crystal; system; functional; E(HOMO) [eV]; LUMO energy (may be a diffuse state) [eV]; implicit-solvent free energy of solvation [kJ mol⁻¹]; total dipole moment (COM origin) [D]
[Co(H₃SiO₄)(OH)(H₂O)₄]+ (solvent: water); "octahedral, singlet, ligand bound by 1 O, protonated at O ×3; ligand, in any protonation state: silicate"; ωB97M-V/SMD//B3LYP-D4 with no outer waters; -10.512; -0.241; -381.2; 13.66